First-principles data

With DFT-LDA, we obtain for a neutral H vacancy (2-fold site) in KH3Cu2Se2O10 [C2/m] (36-atom cell, from the pure elements) (remark: doubtful: it includes the strain energy of another functional's geometry) a formation enthalpy of 2.26 eV.
With SOGGA, we obtain for a neutral Ag vacancy (14-fold site) in Mg3Ag4Al [R-3m] (32-atom cell, from the pure elements) (remark: doubtful: it includes the strain energy of another functional's geometry) a formation enthalpy of 1.02 eV.
Calculations on a neutral vacant Se site (site 2 of 3) in monoclinic MoW3Se3Te5 [Cm, no. 8] (24-atom cell, from the pure elements) with rVV10 yield a formation enthalpy of 3.05 eV.
Calculations on a neutral Se self-interstitial in hexagonal Pb3La5Se [P63/mcm, no. 193] (36-atom cell, from the pure elements) with rev-vdW-DF2 (remark: doubtful: it includes the strain energy of another functional's geometry) yield a formation enthalpy of -1.40 eV.
Calculations on a neutral vacant Ca site (13-fold site) in monoclinic In2Ca5 [C2/c, no. 15] (28-atom cell, In-rich) with DFT (PBEsol) yield a formation enthalpy of 1.27 eV.
Calculations on a neutral vacant Ti site (site 2 of 2) in hexagonal InTi4N2S [P-6m2, no. 187] (32-atom cell, from the pure elements) with r²SCAN+rVV10 yield a formation enthalpy of 2.97 eV.
Calculations on a neutral Ga antisite on the In site (site 3 of 3) in monoclinic Ga5In3As8 [Pm, no. 6] (32-atom cell, from the pure elements) with r²SCAN+rVV10 yield a formation enthalpy of -0.11 eV.
Calculations on a neutral H interstitial in Sc4BiSe3 [Pmmm] (32-atom cell, from the pure elements) with MACE-MPA-0 (machine-learned potential) yield a formation enthalpy of 0.04 eV.
With PET-OMat-S (machine-learned potential), we obtain for a neutral vacant Cu site in orthorhombic AlCuSeTe [I212121, no. 24] (32-atom cell, from the pure elements) a formation enthalpy of -0.02 eV.
With DFT-LDA, we obtain for a neutral La antisite on the Mg site (site 2 of 2) in hexagonal LaMg2 [P63/mmc, no. 194] (36-atom cell, La-rich) (remark: doubtful: it includes the strain energy of another functional's geometry) a formation enthalpy of 0.07 eV.
With HSE06 hybrid DFT, we obtain for a neutral O vacancy in RuCoPbO6 [P312] (27-atom cell, from the pure elements) (remark: doubtful: it includes the strain energy of another functional's geometry) a formation enthalpy of 0.59 eV.
Calculations on a neutral vacant S site (site 3 of 3) in orthorhombic Zn7S5Se2 [Imm2, no. 44] (28-atom cell, from the pure elements) with HSE06 hybrid DFT yield a formation enthalpy of 3.91 eV.
With HSE06 hybrid DFT, we obtain for a neutral Y-on-Mg antisite in Mg3Y3PtCuZn [P3] (27-atom cell, from the pure elements) (remark: doubtful: it includes the strain energy of another functional's geometry) a formation enthalpy of 0.57 eV.
Calculations on a neutral vacant Ni site (site 1 of 4) in tetragonal Al6CuNi4Pt [P4mm, no. 99] (24-atom cell, from the pure elements) with vdW-DF2 (remark: doubtful: it includes the strain energy of another functional's geometry) yield a formation enthalpy of 0.67 eV.
With HSE06 hybrid DFT, we obtain for a neutral I antisite on the Pb site in orthorhombic PbCsI3 [Cmcm, no. 63] (30-atom cell, from the pure elements) (remark: doubtful: it includes the strain energy of another functional's geometry) a formation enthalpy of 4.11 eV.
Calculations on a neutral Pt vacancy (next to 6 Se) in TiPt2SSe5 [P3m1] (36-atom cell, from the pure elements) with optB88-vdW (remark: doubtful: it includes the strain energy of another functional's geometry) yield a formation enthalpy of 2.90 eV.